Calculated properties

At the PBE0-D3(BJ)/SMD//B3LYP-D4 level, the breaking of the Si-O bond in a cluster model of SiO₂, SiF₃-OSiH₃, on reaction with HF in the aqueous phase (1 further explicit water, etchant at 1 mol/L, associative path) (remark: this method missed its lab check; a structure keeps a stray imaginary mode) shows a ΔG of the second intermediate vs. separated reactants (adduct, 25 °C) of 24.9 kJ mol⁻¹.
At the DLPNO-CCSD(T)/CBS//B3LYP-D4 plus ωB97M-V/SMD solvation level, the aqueous cleavage of the Ga-P bond of Ga(OH)2(H2O)-PH2 (a cluster model of GaP) by HF (1 further explicit water, etchant at 1 mol/L, a path on which the metal first binds the new group) (remark: this method missed its lab check; includes the metal's uptake of water; the metal may hold too few waters) shows a relative free energy of the bond-intact second intermediate bearing a new non-aqua ligand on the metal (25 °C, sum of isolated reactants set to zero) of -0.4 kJ mol⁻¹ and a product-complex free energy at 25 °C, referenced to the free reactants of -12.5 kJ mol⁻¹.